First-principles data

## Au3In2GaSb2 in Pmm2
PBE results
density of electronic states g(E) within roughly 0.4 eV on either side of the Fermi level: 0.398 states/eV per atom
E$_{mix}$ (ref. Au$_{3}$In$_{3}$Sb$_{2}$ and Au$_{3}$Ga$_{3}$Sb$_{2}$, both Pmm2): 6.492 meV/atom

## ordered CdS$_{0.6}$Se$_{0.4}$ in R3m, rhombohedral, (11$\bar{2}$0)-oriented surface, t$_{film}$ = 4.3 Å
revPBE+D3 results
remark: doubtful: it includes the strain energy of another functional's geometry
surface energy: 0.46 J m⁻²